Computed values

At the r2SCAN level, HfSn3O8 in Pmmm (remark: without LO-TO splitting) shows a highest Γ-point phonon frequency of 785 cm^-1.
According to HSE06, tetragonal HfTiN2S in I4mm (biaxial ε_∥ = +1%, (001) plane) (remark: without LO-TO splitting) has a highest Γ-point phonon frequency of 669 cm^-1.
According to r2SCAN, monoclinic Na5BiF8 in C2/m (remark: without LO-TO splitting) has a highest Γ-point phonon frequency of 439 cm^-1.
According to PBEsol, rhombohedral Ga5Al2SbAs6 in R3m ([11-20] axis strained by +3%, remaining dimensions unchanged) (remark: without LO-TO splitting) has a highest Γ-point phonon frequency of 359 cm^-1.
According to PBEsol, Pd4SiGe3 in Pmm2 (remark: without LO-TO splitting) has a highest Γ-point phonon frequency of 348 cm^-1.
At the r2SCAN level, tetragonal Cs3AuBr2 in I4/mmm (lattice fixed to that of Cs3AuI2) (remark: without LO-TO splitting) shows a highest Γ-point phonon frequency of 65 cm^-1.
According to rVV10, trigonal Hf2SnS2Se4 in P3m1 ((0001)-plane biaxial strain: +3%, cell clamped out of plane) (remark: without LO-TO splitting) has a highest Γ-point phonon frequency of 287 cm^-1.
According to SevenNet-0 (machine-learned potential), monoclinic Co2NiSi3P6 in C2 (biaxial ε_∥ = +2.4%, (010) plane) (remark: doubtful: it relaxed to a cell whose proportions differ from the given one's by over 8%; without LO-TO splitting) has a highest Γ-point phonon frequency of 450 cm^-1.
At the SevenNet-0 (machine-learned potential) level, rhombohedral CdMoF6 in R-3 (remark: without LO-TO splitting) shows a highest Γ-point phonon frequency of 594 cm^-1.
According to r2SCAN, tetragonal Rb2AsCl5 in I4mm (lattice fixed to that of Rb2AsBr5) (remark: without LO-TO splitting) has a highest Γ-point phonon frequency of 370 cm^-1.
According to MACE-MPA-0 (machine-learned potential), tetragonal La2IrAg in P4/mmm (remark: without LO-TO splitting) has a highest Γ-point phonon frequency of 129 cm^-1.
According to LDA, A15 V3Sn (biaxial ε_∥ = +1%, (001) plane) (remark: without LO-TO splitting) has a highest Γ-point phonon frequency of 276 cm^-1.